Calculated properties

| Formula | Symmetry | Case | Functional | Quadrupole coupling eQVzz/h of ²⁷Al [MHz] | Net spin on the atom (in its Voronoi cell) [electrons] |
|---|---|---|---|---|---|
| α-aluminum oxide | #167 | (N_O–Mg_Al) defect complex, charge 0, spin 1, about C1 symmetry, nucleus: Al with 5 O at 1.84 to 1.97 Å and 1 N at 1.91 Å, 1.91 Å from the atom with the most spin | DD-PBE0 on HSE06 geometries | -3.82 | -0.003 |
| w-aluminum nitride | - | (Zn_Al–O_N) defect complex, charge +1, spin 1/2, about Cs symmetry, nucleus: Al with 4 N at 1.87 to 1.91 Å, 1.91 Å from the atom with the most spin, mean of 2 alike | DD-PBE0 on HSE06 geometries | 4.60 | -0.004 |